First-principles data

| compound | space group | functional | result |
|---|---|---|---|
| C1 N2 O1 Zr6 | R3, rhombohedral | r2SCAN meta-GGA | mean atomic volume 14.7 Å3/atom |
| Au2 Hf1 Mg1 | Fm3̄m, cubic | r2SCAN meta-GGA | mean Bader effective charge QB of Mg 1.61 e; mean Bader effective charge QB of Hf 1.79 e; mean Bader effective charge QB of Au -1.70 e |